1. Pb3ZrTi2O9 (space group Cm), nitrogen-on-oxygen substitution, site 4b at 0.2 0.25 -0.03: DD-RSH-CAM transition level ε(2+/3+) measured from the VBM 0.51 eV, transition level ε(2+/3+) measured down from the CBM 3.49 eV, transition level ε(−/2+) measured from the VBM 1.35 eV, transition level ε(−/2+) measured down from the CBM 2.65 eV
2. rutile HfO2, niobium-on-hafnium substitution: HSE06 transition level ε(3−/2−) measured from the VBM 5.61 eV, transition level ε(3−/2−) measured down from the CBM 0.03 eV